DFT results

formula, symmetry, system, theory, remark, result, experiment
Zn2CdMgO4, Pm, "Li substituting for Zn (Li_Zn) (site 2 of 2), 1/8 substitution", PBE, doubtful, net spin moment of the cell 0.357 μB; largest spin moment on one atom 0.033 μB, -
marcasite-type OsP2, -, "neutral Os-on-P antisite (Os_P), periodic cell with 24 atoms", PBE, -, mean outward shift of the defect site's first shell of neighbours 0.074 Å; largest shift of a host atom 0.156 Å, -
Pb2GeSi3C3Sn3, Cm, -, LDA, -, volume 20.7 Å³/atom, -
BeTe, F-43m, "(110) surface, 7.9 Å film", PBE, -, electron affinity 3.51 eV, -
WTaN2, P3m1, "(11-20) surface plane, film 7.6 angstroms in thickness", PBEsol, "doubtful: the cells may differ in a second way, such as a distortion that only some of them made, so their differences needn't come from the stated change", density of states within about 0.2 eV of the Fermi level 0.451 states/eV per atom, -
MnO, -, "thin film exposing the (001) face, thickness ~11 Å, Co replacing the outermost Mn atoms", PBEsol, -, work function 3.97 eV, -
CuPt-type Ga2AsSb, -, "Ge substituting for As (Ge_As), 1/7 substitution", PBEsol, -, substitution energy 0.69 eV, -
CoRh, R-3m, -, PBEsol, doubtful, spin polarisation near the Fermi level -27.72 %, -
Pt4SSe4Te3, Pm, -, rev-vdW-DF2, -, calculated band gap 0.00 eV, -
BaCaSi4, C2221, "(110) surface, 19.5 Å film", BLYP, doubtful: it includes the strain energy of another functional's geometry, surface energy 0.39 J/m2, -
wurtzite CdO, -, "(10-10) surface plane, film 6.2 angstroms in thickness", LDA, -, mean distance to the nearest neighbour 2.078 Å; distance between the film's outermost nuclei 4.380 Å; shortest distance between two atoms 2.062 Å, -
ZnCaMgO3, P3m1, "neutral vacant Zn site (Vac_Zn), periodic cell with 24 atoms", PW91, -, calculated widest gap near the Fermi level 2.045 eV; calculated gap between filled and empty levels 0.103 eV, -
SnTe, I4/mmm, "In substituting for Sn (In_Sn), doped at 1 in 16, biaxially strained by +1% in the (001) plane", PBEsol, -, lattice constant a 4.485 Å; lattice constant c 6.277 Å; mean distance from the doped site to its 6 nearest neighbours 3.189 Å; change in volume per atom 0.110 %, -
MoTiP2, Imm2, "(010) surface plane, film 8.3 angstroms in thickness", PBE, -, density of states within about 0.2 eV of the Fermi level 0.680 states/eV per atom, -
NbAg3S4, P-43m, -, PBEsol, -, lattice constant a 5.928 Å; density 4.343 g/cm³; mean distance to the nearest neighbour 2.396 Å; mean distance from S to its 4 nearest neighbours 2.458 Å, -
SnIn3Au2, R3m, "Cd substituting for Sn (Cd_Sn), 1/4 substitution", PBE, -, density of states within about 0.4 eV of the Fermi level 0.346 states/eV per atom, -
Cu2SrSb2, P4/nmm, "(110) surface plane, film 4.5 angstroms in thickness", SevenNet-0 (machine-learned potential), -, surface energy 0.44 J/m2, -
MgGaAlO4, Imma, "neutral Al-on-Mg antisite, 28-atom cell, from the pure elements", PBE+D3, doubtful: it includes the strain energy of another functional's geometry, formation energy 2.12 eV, -
TiTa3C4, Pm-3m, "W substituting for Ti (W_Ti), dopant: W, 25%", PBE, doubtful, density of states within about 0.4 eV of the Fermi level 0.340 states/eV per atom, -
GeBiSbTe4, R3m, "ultrathin sheet, layer number N = 1", vdW-DF-cx, doubtful: it includes the strain energy of another functional's geometry, formation energy -0.10 eV/atom, -
BiSbSe2Te, -, ultrathin sheet, SCAN, -, calculated band gap 0.92 eV, -
PdSe, P63/mmc, -, PBE, -, formation energy -0.26 eV/atom, -
HfSSe, Cm, "ultrathin sheet, number of layers: 2", r2SCAN+D3(BJ), -, cleavage energy 0.33 J/m2, -
hexagonal NbSi2, -, "(0001) surface plane, film 11.0 angstroms in thickness", PBE, -, work function 4.04 eV, NbSi2 (P6222): work function = 4.19 eV (298 K)
CaI2, Pnnm, "(001) surface plane, film 6.8 angstroms in thickness", PBEsol, -, ionization potential 5.83 eV, -
AlCuTe2, I-42d, "(110) surface plane, film 4.3 angstroms in thickness", PET-OMAD-S (machine-learned potential), -, surface energy 0.35 J/m2, -
NbMo2, P-3m1, -, PBEsol, doubtful, mean Fermi velocity 7.576 10⁵ m/s, -
Ni2YP2, I4/mmm, "(100) surface plane, film 3.8 angstroms in thickness", PBE, -, work function 3.73 eV, -
MgO, -, "thin film exposing the (110) face, thickness ≈ 10 Å", PBE, -, ionization potential 4.65 eV, -
BiSbSeTe2, P1, "Pb substituting for Bi (Pb_Bi) (next to 4 Se and 2 Te), 1/6 substitution", optB86b-vdW, doubtful: it includes the strain energy of another functional's geometry, substitution energy 0.03 eV, -
SnSi5C6, Pm, "Ga substituting for Si (site 1 of 5), 1 in 10", PBEsol, -, substitution energy 2.25 eV, -
GeSi4C4Sn, Cm, -, r²SCAN, -, density of states within about 0.4 eV of the Fermi level 0.093 states/eV per atom, -